First-principles data

Within HISS, a Si dangling bond (backed by three O) with Sb in place of the Si near the interface of SiO2 on Si0.75Ge0.25(110) strained to Si (4.3 Å into the amorphous SiO2 from interface 2) (remark: one site in one model; shallow levels aren't counted) is found to have a stable charge state for E$_{F}$ from E$_{V}$ to E$_{C}$ in Si$_{0.75}$Ge$_{0.25}$ of 0.00 e.
Within HSE06, B on Si's site with added H near the interface of pseudomorphic Si0.75Ge0.25 on Si(001) (3.4 Å into the Si from interface 1) (remark: one site in one model; shallow levels aren't counted) is found to have a stable charge state for E$_{F}$ from E$_{V}$ to E$_{C}$ in Si$_{0.75}$Ge$_{0.25}$ of 0.00 e.